First-principles data

Task: estimate the HSE result for the (100) surface of Ag4Al5 in I4/mmm (12.8 Å film).
Answer: computed VBM–CBM gap 0.00 eV

Q: What does GGA-PBEsol give for yttrium-site lanthanum (La_Y) in Y2Rh3PdGa4 in C222 (1 out of 6)?
A: The lattice constant a is 5.865 Å, the b-axis length is 5.888 Å, the c is 10.21 Å, the average distance from the impurity site to the 16 nearest atoms is 3.268 Å and the change in cell volume per atom is 0.809 %.

Q: What does r²SCAN give for a Ta3Ag2(110) slab in I4/mmm (film thickness 9.5 Å)?
A: The nearest-neighbor distance averaged over all atoms is 2.746 Å, the slab thickness between the outermost nuclei is 7.267 Å and the minimum nearest-neighbour distance is 2.668 Å.

Task: estimate the r²SCAN result for Y substituting for Hf in Hf3Zn3N in Fd-3m (1 in 12).
Answer: lattice constant a 12.01 Å, average distance from the impurity site to the 2 nearest atoms 2.357 Å and change in cell volume per atom 1.594 %

Task: estimate the r²SCAN result for a CuO2Br(11-20) slab in R-3m (film thickness 9.4 Å).
Answer: density of states within about 0.2 eV of the Fermi energy 0.533 states/eV per atom, degree of spin polarisation around EF -13.03 % and maximum atom-resolved spin moment 0.669 μ_B

Q: What does r²SCAN give for a (110)-oriented film of Co2PtNi2 (≈7-Å-thick layer with the outermost Pt substituted by Al, indices in the ordered crystal's lattice basis)?
A: The E_vac − EF is 4.61 eV.

Q: What does GGA-PBEsol give for a MgRuIn2(110) slab in Cmcm (film thickness 9.7 Å)?
A: The surface energy is 1.28 J m⁻².

Q: What does DSH give for a neutral chlorine-on-bromine antisite defect (Cl_Br) in RbTlClBr in P4/mmm (32-atom host supercell)?
A: The computed largest Eg near the Fermi energy is 5.022 eV and the computed HOMO-LUMO gap is 5.022 eV.

Q: What does r²SCAN give for MgZnHf4O10 in Amm2?
A: The electron band mass is 0.53 m_e.

Q: What does r2SCAN-L give for Sc6As5Se in C2/m (remark: doubtful: it includes the strain energy of another functional's geometry)?
A: The ΔHf is -1.58 eV/atom.

Task: estimate the r²SCAN result for a WGe2(001) slab in Pnma (film thickness 4.3 Å).
Answer: density of states within about 0.2 eV of the Fermi energy 0.710 states/eV per atom

Task: estimate the GGA-PBEsol result for Zr3Ta4C7 in Cm.
Answer: density of states within about 0.4 eV of the Fermi energy 0.274 states/eV per atom

Task: estimate the r²SCAN result for Ir4Rh3 in Fmmm.
Answer: density of states within about 0.4 eV of the Fermi energy 1.022 states/eV per atom

Q: What does HSEsol give for the (100) surface of ScCuSSe in C2/m (12.4 Å film) (remark: doubtful: it includes the strain energy of another functional's geometry)?
A: The surface energy is 0.37 J m⁻².

Task: estimate the HSE result for YZr4N4 in I4/m.
Answer: density of states within about 0.2 eV of the Fermi energy 0.281 states/eV per atom

Q: What does r²SCAN give for tantalum-site titanium (Ti_Ta) (site 1 of 2) in Ta3V2CN4 in P-6m2 (1 out of 12)?
A: The density of states within about 0.4 eV of the Fermi energy is 0.442 states/eV per atom.

Q: What does GGA-PBEsol give for Zn substituting for Ag (next to 4 Ag and 8 Au) in Au2Ag3 in I4/mmm (1 in 15)?
A: The ΔE_sub is -0.32 eV.

Task: estimate the GGA-PBEsol result for a Sr2PtH6(110) slab in Cmce (film thickness 5.1 Å).
Answer: surface energy 0.68 J m⁻²

Q: What does LDA give for a two-dimensional crystal of PH4I in P4/nmm (1 ML)?
A: The EA is 2.52 eV.

Task: estimate the WC result for an ordered La2Br2.5Cl0.5(010) slab in C2/m (film thickness 6.0 Å).
Answer: density of states within about 0.2 eV of the Fermi energy 0.745 states/eV per atom

Q: What does PBEsol+SOC give for a Fe2PdNi2(100) slab in P4/mbm (film thickness 6.7 Å)?
A: The surface energy is 2.23 J m⁻².

Task: estimate the BEEF-vdW result for Mg2PbCu2In2 in C2/m (remark: doubtful: it includes the strain energy of another functional's geometry).
Answer: mixing energy relative to Mg3Cu2In2 and Pb3Cu2In2 in the Cmmm structure -5.013 meV atom⁻¹

Q: What does GGA-PBEsol give for BaSr2Mg2As4 in C2/m?
A: The average volume per atom is 27.0 Å³/atom.

Task: estimate the optB86b-vdW result for a neutral silicon-on-nickel antisite defect (Si_Ni) in Ca3Ni4Si4 in I-43m (33-atom supercell, elemental reference states) (remark: doubtful: it includes the strain energy of another functional's geometry).
Answer: E_form 1.12 eV